First-principles data

[HISS] tetragonal PbCdZn2Se4(100) surface (space group I-4, No. 82), 9.2 Å thick: calculated bandgap energy = 3.11 eV
[HSE] monoclinic ordered In0.5Al0.5Se(001) surface (space group C2/c, No. 15), 17.2 Å thick: calculated bandgap energy = 1.34 eV
[HISS] monoclinic Sr2ScZrO6(010) surface (space group P21/c, No. 14), 5.8 Å thick: calculated bandgap energy = 0.00 eV
[HSE] rhombohedral CsScS2(11-20) surface (space group R3m, No. 160), 5.7 Å thick: calculated bandgap energy = 2.70 eV